DFT results

formula; space group; case; functional; remark; result
zinc-blende SiGe; F-43m; interstitial B, an ordered alloy, net spin 0 μB at charge +1 and 1 μB at charge 0, in a metastable form at charge +1; HSE06; one charge is never the lowest (negative U); "ΔQ in the one-dimensional configuration coordinate diagram (+1/0) 3.41 amu^½ Å; peak atomic displacement for the +1/0 charge-state pair 0.37 Å"
Hf0.5Zr0.5O2 in the polar orthorhombic Pca2_1 phase; -; (111)-oriented film at -1% epitaxial strain, biaxial, one Hf16Zr16O64 special quasirandom structure, uniform switching through the Pbcm phase, oxygen ions passing through the cation planes; PBEsol; not checked against measurements; "barrier height for polarization switching 147.7 meV per formula unit; half of the polarisation reversal 2P_s along the c-axis 65.9 μC/cm2"
aluminum nitride; -; silicon dopant on a nitrogen site, N_defect = 1e20 cm^-3, charge state -1, free-carrier scattering omitted; r2SCAN + T-matrix and Boltzmann transport; "this method missed its lab check on dopants that give free carriers; the change in the bonds probably reaches beyond the atoms calculated"; "mean phonon-defect scattering rate at 2 THz (mass perturbation only) 0.031 ns⁻¹; mean phonon-defect scattering rate at 3 THz (mass perturbation only) 0.17 ns⁻¹; mean phonon-defect scattering rate at 4 THz (mass perturbation only) 0.58 ns⁻¹; mean phonon-defect scattering rate at 6 THz (mass perturbation only) 4.3 ns⁻¹; mean phonon-defect scattering rate at 8 THz (mass perturbation only) 15 ns⁻¹; mean phonon-defect scattering rate at 12 THz (mass perturbation only) 8.7 ns⁻¹"
clean Cu(111); -; "reaction Ru(EtCp)2 → C14H17Ru* + H* (by C-H scission; Ru(EtCp)2 = bis(ethylcyclopentadienyl)ruthenium) at a full inhibitor layer of acetylacetone (enol) (bound by Hacac → C5H7O2* + ½ H2; 2.7 per nm²), 1.48 nm² surface unit cell"; r2SCAN+rVV10; "not checked against measurements; an unconfirmed saddle; the inhibitors move aside, over an unknown barrier"; "ETS relative to the separated reactants 1.01 eV; Ea from the adsorbed state 1.72 eV; ΔE‡ shift of the TS level by the inhibitor (inhibited − uninhibited, best site on each) 1.05 eV"